Calculated properties

[LC-ωPBE] antiperovskite Ba3SnO (space group Pm-3m): calculated direct gap E_g,dir = 3.486 eV
[LDA] antifluorite Rb2O (space group Fm-3m, #225): calculated direct gap E_g,dir = 2.499 eV
[HSE06] C19Cr2Fe3O19Sb2 (space group P-1), -3% uniaxial strain along [010], other dimensions held: calculated direct gap E_g,dir = 2.814 eV
[PBEsol] Zn2SnGeN4 (space group Pmn21), +1.5% biaxial strain in the (010) plane: calculated direct gap E_g,dir = 0.540 eV